Relaxed structures from a DFT study of Ni on In's site at the P core of the 90° Shockley partial in InP (F-43m)

They can include metastable forms and reference structures, such as a clean host or a free molecule. Learned potentials proposed many of the starting structures, and made any amorphous part.

The defect in the dipole's cell (In287NiP288, net moment 3 μB), relaxed in r2SCAN:
576
Lattice="20.4103 -20.5032 0.021 22.9027 20.5032 -0.0398 0 0 16.707" pbc="T T T"
P 11.419 -10.675 0.021
In 30.731 -6.453 0.01
In 8.952 -6.385 0.017
P 30.777 -3.879 0.009
P 37.688 -3.929 -0.006
P 8.857 -3.824 0.019
In 3.967 -2.983 0.004
P 3.573 -0.436 0.034
P 36.88 2.934 -0.011
P 22.067 2.989 -0.01
P 15 3.116 -0.011
In 17.38 3.911 0
In 24.487 3.861 -0.014
P 31.884 6.346 0.035
P 24.596 6.418 -0.006
P 17.437 6.452 0.007
In 34.307 7.241 -0.01
In 19.83 7.288 -0.002
In 27.02 7.257 -0.002
P 19.837 9.838 0.005
P 27.052 9.821 -0.006
In 15.032 10.639 0.038
In 22.233 10.695 -0.009
In 29.471 10.674 0.006
P 29.439 13.241 -0.015
P 22.178 13.253 -0.017
In 17.369 14.026 -0.009
In 24.583 14.102 -0.022
In 19.632 17.491 -0.035
In 8.175 0.443 0.069
In 31.865 3.762 0.105
P 14.985 13.182 0.083
In 14.547 0.605 0.198
In 33.175 -3.104 0.282
P 33.929 -0.627 0.898
In 12.063 0.61 1.478
P 36.003 -0.632 1.737
P 12.759 -3.725 1.935
In 12.678 -6.307 2.032
P 30.046 -0.503 2.001
In 25.387 0.439 1.985
In 40.855 0.447 2.027
P 11.427 3.048 2.024
In 6.745 3.914 2.044
In 9.063 7.304 2.038
In 23.223 17.509 2.045
P 22.857 20.059 2.027
P 17.629 -17.507 2.083
In 20.038 -16.647 2.088
P 19.917 -14.094 2.088
P 27.083 -14.049 2.068
In 15.033 -13.268 2.095
In 22.323 -13.237 2.087
P 15.041 -10.686 2.091
P 22.29 -10.682 2.086
P 29.449 -10.666 2.079
In 31.862 -9.888 2.094
In 10.216 -9.774 2.114
In 17.47 -9.823 2.091
In 24.692 -9.817 2.084
P 31.844 -7.357 2.109
P 17.528 -7.254 2.094
P 24.726 -7.264 2.083
P 10.235 -7.185 2.103
In 19.961 -6.405 2.082
In 27.129 -6.423 2.071
P 27.226 -3.864 2.075
P 5.221 -3.823 2.104
P 20.102 -3.843 2.094
In 36.508 -3.147 2.099
In 22.531 -2.973 2.074
In 29.625 -3.048 2.087
In 7.643 -2.925 2.142
In 15.288 -2.925 2.061
P 15.9 -0.434 2.119
P 22.941 -0.429 2.055
In 4.776 0.435 2.129
In 18.278 0.431 2.108
P 4.39 2.979 2.069
P 18.505 2.987 2.087
P 25.708 2.988 2.06
In 35.543 3.714 2.076
In 28.167 3.808 2.065
In 20.9 3.857 2.085
In 13.786 3.965 2.052
P 35.511 6.314 2.066
P 21.001 6.414 2.089
P 28.244 6.38 2.078
P 13.834 6.495 2.081
In 30.678 7.227 2.128
In 16.243 7.274 2.098
In 23.403 7.279 2.086
P 16.24 9.816 2.119
P 23.432 9.839 2.084
P 30.707 9.812 2.093
In 18.63 10.668 2.095
In 25.844 10.691 2.082
P 18.575 13.219 2.091
P 25.807 13.255 2.072
In 20.961 14.085 2.075
In 28.223 14.118 2.076
P 20.837 16.643 2.054
In 34.223 -6.544 2.231
P 33.034 2.877 2.246
P 7.227 -0.385 2.257
P 34.163 -4.004 2.409
In 32.35 0.405 2.646
P 12.325 -0.423 3.854
P 39.571 -0.437 4.047
In 28.829 0.42 4.036
In 37.084 0.423 3.983
In 11.641 -2.888 4.089
P 26.44 -0.439 4.13
In 1.129 0.434 4.144
P 14.918 2.988 4.125
P 36.852 2.968 4.145
P 7.875 3.108 4.141
In 39.291 3.837 4.126
In 10.262 3.955 4.12
P 10.256 6.49 4.122
P 24.434 16.644 4.139
In 19.634 17.525 4.131
P 21.227 -17.519 4.177
In 23.623 -16.654 4.181
P 16.279 -14.105 4.177
P 23.507 -14.103 4.177
In 18.7 -13.246 4.176
In 25.9 -13.239 4.174
P 11.425 -10.684 4.193
P 18.68 -10.685 4.176
P 25.855 -10.692 4.175
In 28.253 -9.859 4.171
In 13.839 -9.771 4.171
In 21.096 -9.83 4.175
P 21.143 -7.271 4.173
P 28.245 -7.322 4.171
P 13.87 -7.185 4.152
In 30.658 -6.59 4.199
In 16.324 -6.366 4.182
In 23.55 -6.403 4.169
In 9.029 -6.247 4.192
P 30.636 -4.067 4.169
P 37.702 -3.903 4.202
P 16.435 -3.8 4.191
P 23.686 -3.846 4.167
P 9.065 -3.637 4.196
In 3.933 -2.997 4.181
In 18.908 -2.967 4.179
In 26.094 -2.988 4.161
P 3.532 -0.453 4.165
P 19.358 -0.433 4.236
In 14.716 0.416 4.198
In 21.793 0.434 4.177
P 29.357 2.942 4.182
P 22.087 2.986 4.167
In 17.311 3.841 4.166
In 24.507 3.852 4.155
P 31.881 6.346 4.241
P 17.402 6.398 4.186
P 24.615 6.416 4.165
In 34.311 7.23 4.162
In 12.653 7.302 4.176
In 19.799 7.255 4.176
In 27.037 7.268 4.166
P 12.639 9.835 4.183
P 19.82 9.811 4.182
P 27.08 9.84 4.164
In 15.047 10.62 4.219
In 22.216 10.676 4.173
In 29.501 10.722 4.173
P 22.162 13.235 4.167
P 29.508 13.306 4.157
In 17.389 14.043 4.193
In 24.566 14.087 4.158
In 31.851 3.764 4.33
P 15.025 13.157 4.276
In 8.356 0.593 4.378
In 32.924 -3.132 4.489
P 32.251 -0.639 5.126
In 10.844 0.598 5.637
P 30.172 -0.634 5.948
P 36.125 -0.503 6.131
In 40.816 0.431 6.143
In 29.585 -3.131 6.249
P 11.434 3.042 6.176
In 13.819 3.882 6.228
In 9.064 7.297 6.22
P 25.798 13.236 6.242
In 28.212 14.095 6.237
P 20.829 16.651 6.224
In 23.216 17.518 6.224
P 22.849 20.07 6.188
P 17.602 -17.518 6.26
In 20.018 -16.659 6.265
P 19.905 -14.102 6.269
P 27.083 -14.06 6.274
In 15.075 -13.223 6.267
In 22.313 -13.246 6.268
P 15.057 -10.654 6.258
P 22.28 -10.69 6.267
P 29.448 -10.668 6.262
In 31.854 -9.862 6.298
In 10.218 -9.776 6.279
In 17.486 -9.813 6.264
In 24.681 -9.826 6.263
P 17.539 -7.252 6.259
P 24.707 -7.274 6.262
P 31.837 -7.329 6.312
P 10.234 -7.186 6.275
In 19.969 -6.404 6.268
In 27.111 -6.449 6.268
In 12.675 -6.304 6.262
P 5.2 -3.853 6.258
P 27.188 -3.894 6.261
P 20.109 -3.847 6.26
P 12.742 -3.717 6.269
In 36.5 -3.053 6.275
In 22.537 -2.98 6.263
In 7.608 -2.929 6.257
In 15.249 -2.912 6.301
P 6.983 -0.44 6.299
P 22.945 -0.438 6.269
In 4.618 0.428 6.283
In 18.119 0.436 6.31
In 25.358 0.454 6.252
P 4.381 2.984 6.253
P 18.482 2.98 6.257
P 25.688 3 6.256
In 20.891 3.841 6.25
In 28.133 3.838 6.251
In 35.639 3.839 6.277
In 6.75 3.899 6.252
P 13.825 6.436 6.256
P 20.997 6.402 6.26
P 28.234 6.402 6.265
P 35.56 6.401 6.252
In 16.224 7.258 6.277
In 23.402 7.264 6.252
In 30.664 7.255 6.306
P 16.231 9.804 6.31
P 23.43 9.825 6.257
P 30.702 9.832 6.269
In 18.625 10.653 6.272
In 25.842 10.674 6.252
P 18.573 13.204 6.283
In 20.955 14.09 6.255
In 34.228 -6.533 6.38
P 15.653 -0.373 6.42
P 33.22 2.936 6.429
P 34.187 -3.987 6.486
In 33.842 0.456 6.821
P 10.565 -0.44 8.008
In 29.14 0.402 8.211
In 37.359 0.399 8.167
In 25.9 -13.195 8.35
P 28.302 -7.255 8.349
P 13.895 -7.226 8.331
P 16.482 -3.839 8.348
In 11.27 -2.907 8.257
P 39.748 -0.456 8.278
P 26.643 -0.437 8.264
In 1.103 0.428 8.35
In 21.754 0.439 8.337
P 36.88 2.934 8.345
P 7.939 2.986 8.312
P 22.065 2.988 8.346
P 29.395 2.953 8.318
P 15 3.116 8.337
In 10.29 3.925 8.261
In 17.379 3.909 8.35
In 24.486 3.86 8.343
In 39.292 3.852 8.323
P 24.596 6.417 8.349
P 10.252 6.463 8.301
In 34.307 7.243 8.345
In 12.645 7.299 8.341
P 27.052 9.819 8.347
In 22.231 10.691 8.346
P 22.175 13.25 8.341
P 29.44 13.24 8.335
In 24.58 14.098 8.331
P 24.452 16.657 8.312
In 19.631 17.489 8.322
P 21.223 -17.52 8.355
In 23.617 -16.651 8.357
P 16.284 -14.091 8.36
P 23.516 -14.096 8.357
In 18.705 -13.235 8.36
P 11.42 -10.674 8.373
P 18.683 -10.673 8.358
P 25.878 -10.65 8.352
In 13.844 -9.8 8.353
In 21.101 -9.818 8.359
In 28.282 -9.801 8.351
P 21.159 -7.259 8.362
In 8.951 -6.378 8.364
In 16.34 -6.396 8.352
In 23.58 -6.4 8.371
In 30.715 -6.445 8.414
P 30.773 -3.871 8.367
P 37.687 -3.93 8.354
P 8.853 -3.82 8.358
P 23.705 -3.838 8.353
In 3.959 -2.987 8.352
In 18.932 -2.986 8.354
In 26.12 -2.97 8.357
P 3.531 -0.446 8.406
P 19.34 -0.448 8.36
In 8.184 0.416 8.354
P 31.884 6.35 8.391
P 17.437 6.449 8.363
In 19.829 7.285 8.351
In 27.019 7.255 8.354
P 12.622 9.839 8.376
P 19.836 9.835 8.361
In 15.024 10.644 8.395
In 29.471 10.674 8.359
In 17.351 14.024 8.368
In 14.551 0.605 8.55
In 31.867 3.766 8.468
P 14.959 13.187 8.481
In 33.171 -3.099 8.644
P 33.933 -0.622 9.25
In 12.038 0.635 9.767
P 36.006 -0.634 10.09
P 12.744 -3.708 10.291
In 25.387 0.438 10.346
P 11.43 3.066 10.349
P 17.63 -17.506 10.441
In 20.039 -16.644 10.445
P 19.921 -14.09 10.445
P 27.094 -14.058 10.424
In 15.03 -13.269 10.45
In 22.327 -13.231 10.444
P 15.04 -10.687 10.445
P 22.301 -10.677 10.443
P 29.448 -10.661 10.435
In 17.469 -9.824 10.447
In 24.703 -9.808 10.449
In 19.958 -6.406 10.447
In 12.672 -6.296 10.387
P 27.245 -3.875 10.432
In 22.532 -2.973 10.436
In 15.277 -2.936 10.416
P 30.061 -0.559 10.37
P 22.94 -0.429 10.413
In 40.849 0.447 10.391
P 4.403 2.982 10.422
P 18.495 2.984 10.441
P 25.706 2.988 10.417
In 35.539 3.711 10.432
In 28.166 3.808 10.428
In 6.765 3.902 10.369
In 20.894 3.853 10.44
In 13.79 3.977 10.393
P 35.509 6.312 10.42
P 20.999 6.41 10.442
P 28.243 6.38 10.436
P 13.835 6.504 10.441
In 9.069 7.312 10.383
In 23.401 7.276 10.439
P 23.432 9.837 10.437
P 30.706 9.813 10.447
In 25.844 10.689 10.434
P 25.807 13.253 10.423
In 20.957 14.085 10.431
In 28.223 14.114 10.425
P 20.837 16.642 10.41
In 23.223 17.51 10.401
P 22.849 20.059 10.4
In 10.216 -9.775 10.466
In 31.826 -9.775 10.469
P 17.525 -7.256 10.453
P 24.774 -7.258 10.451
P 10.234 -7.185 10.45
In 27.205 -6.441 10.499
P 5.218 -3.825 10.452
P 20.102 -3.844 10.451
In 36.499 -3.152 10.457
In 29.673 -3.133 10.525
In 7.642 -2.945 10.481
P 15.859 -0.438 10.496
In 4.767 0.437 10.466
In 18.249 0.43 10.477
In 30.676 7.228 10.484
In 16.244 7.282 10.45
P 16.235 9.822 10.477
In 18.626 10.667 10.451
P 18.57 13.218 10.455
P 31.67 -7.243 10.608
In 34.1 -6.55 10.607
P 7.233 -0.397 10.566
P 33.034 2.865 10.603
P 34.157 -4.006 10.763
In 32.349 0.387 11.01
P 12.184 -0.39 12.206
In 37.078 0.42 12.337
In 11.611 -2.896 12.445
P 39.565 -0.438 12.407
In 28.836 0.396 12.384
In 10.305 3.976 12.446
P 21.245 -17.509 12.53
In 23.641 -16.635 12.53
P 16.28 -14.105 12.531
P 23.531 -14.082 12.53
In 18.7 -13.244 12.53
In 25.926 -13.205 12.523
P 11.422 -10.687 12.546
P 18.684 -10.685 12.53
P 25.908 -10.652 12.527
In 13.835 -9.772 12.524
In 21.1 -9.828 12.529
In 28.304 -9.749 12.521
P 21.158 -7.27 12.528
P 13.865 -7.184 12.504
P 28.547 -7.217 12.506
In 16.319 -6.369 12.537
In 23.572 -6.409 12.525
In 9.026 -6.269 12.543
P 30.648 -4.352 12.521
P 23.694 -3.85 12.52
P 16.432 -3.804 12.545
P 9.054 -3.658 12.542
In 3.941 -2.998 12.533
In 18.904 -2.969 12.533
In 26.109 -3.002 12.512
P 3.555 -0.45 12.522
P 26.442 -0.448 12.481
In 1.143 0.442 12.503
In 21.786 0.435 12.53
P 29.358 2.924 12.537
P 14.903 2.993 12.474
P 22.082 2.987 12.521
P 36.852 2.966 12.499
P 7.915 3.128 12.498
In 17.306 3.84 12.52
In 39.289 3.837 12.481
In 24.503 3.852 12.509
P 17.399 6.396 12.537
P 24.612 6.416 12.519
P 10.26 6.503 12.475
In 34.309 7.226 12.515
In 12.65 7.341 12.523
In 19.798 7.253 12.529
In 27.034 7.269 12.52
P 19.822 9.808 12.533
P 27.077 9.841 12.518
P 12.618 9.87 12.533
In 22.217 10.676 12.525
In 29.499 10.718 12.527
P 22.169 13.235 12.517
P 29.503 13.302 12.509
In 17.355 14.041 12.543
In 24.571 14.089 12.509
P 24.44 16.647 12.493
In 19.632 17.524 12.485
Ni 30.75 -6.618 12.585
P 37.7 -3.905 12.556
P 19.349 -0.434 12.591
In 14.644 0.432 12.553
P 31.879 6.34 12.594
In 15.03 10.638 12.569
P 14.985 13.171 12.624
In 8.267 0.622 12.675
In 31.848 3.757 12.681
In 32.859 -3.218 12.84
P 32.241 -0.698 13.471
In 10.972 0.633 14.166
P 30.16 -0.705 14.284
P 31.734 -7.238 14.545
In 27.212 -6.475 14.538
In 29.62 -3.232 14.532
P 36.121 -0.508 14.485
In 40.819 0.433 14.496
P 11.424 3.095 14.547
P 22.856 20.074 14.539
P 17.608 -17.516 14.611
In 20.025 -16.656 14.615
P 19.911 -14.099 14.62
P 27.095 -14.051 14.623
In 15.07 -13.228 14.619
In 22.32 -13.24 14.618
P 15.055 -10.659 14.608
P 22.293 -10.685 14.617
P 29.456 -10.653 14.609
In 10.218 -9.78 14.634
In 17.484 -9.815 14.616
In 24.695 -9.816 14.604
In 31.837 -9.769 14.636
P 17.538 -7.255 14.61
P 24.773 -7.269 14.597
P 10.232 -7.19 14.631
In 19.968 -6.406 14.613
In 12.672 -6.308 14.614
P 27.2 -3.915 14.609
P 5.209 -3.845 14.614
P 20.11 -3.849 14.609
P 12.738 -3.716 14.614
In 36.49 -3.059 14.622
In 7.63 -2.962 14.614
In 22.538 -2.981 14.608
P 22.948 -0.439 14.615
In 4.664 0.443 14.619
In 25.359 0.452 14.596
P 4.4 2.994 14.601
P 18.475 2.98 14.611
P 25.688 2.999 14.607
In 20.886 3.842 14.604
In 28.132 3.838 14.597
In 35.631 3.828 14.629
In 6.767 3.911 14.621
In 13.841 3.895 14.588
P 13.825 6.443 14.594
P 20.995 6.402 14.614
P 28.233 6.402 14.615
P 35.556 6.393 14.605
In 9.073 7.316 14.575
In 16.227 7.264 14.628
In 23.401 7.266 14.606
P 23.431 9.827 14.61
P 30.701 9.83 14.622
In 18.624 10.653 14.621
In 25.843 10.678 14.606
P 18.579 13.204 14.616
P 25.802 13.241 14.596
In 20.958 14.093 14.6
In 28.218 14.098 14.593
P 20.834 16.654 14.577
In 23.221 17.521 14.577
In 34.151 -6.547 14.729
In 15.25 -2.912 14.652
P 7.069 -0.443 14.663
In 18.101 0.437 14.656
In 30.663 7.253 14.658
P 16.231 9.808 14.652
P 34.183 -3.997 14.838
P 15.624 -0.368 14.757
P 33.214 2.914 14.776
In 33.826 0.426 15.158
P 10.544 -0.461 16.44
In 29.135 0.397 16.519
In 37.355 0.399 16.517
In 11.282 -2.941 16.619
P 39.745 -0.454 16.627
P 26.639 -0.44 16.611
P 21.228 -17.521 16.703
In 23.621 -16.651 16.71
P 16.284 -14.091 16.711
P 23.518 -14.095 16.706
In 18.705 -13.235 16.71
In 25.899 -13.189 16.698
P 18.684 -10.673 16.708
P 25.88 -10.647 16.7
In 13.845 -9.804 16.703
In 21.102 -9.818 16.704
In 28.286 -9.802 16.695
P 21.165 -7.259 16.7
P 28.314 -7.256 16.701
P 13.897 -7.231 16.679
In 16.34 -6.395 16.701
In 23.588 -6.402 16.682
P 16.483 -3.838 16.697
P 23.704 -3.839 16.698
In 18.934 -2.985 16.701
In 26.118 -2.973 16.683
P 19.349 -0.448 16.693
In 1.13 0.429 16.69
In 21.76 0.44 16.68
P 29.393 2.949 16.658
P 7.935 3.003 16.688
In 10.288 3.937 16.664
In 39.293 3.852 16.673
P 10.253 6.471 16.659
In 12.652 7.292 16.681
P 12.633 9.829 16.679
P 24.458 16.662 16.665
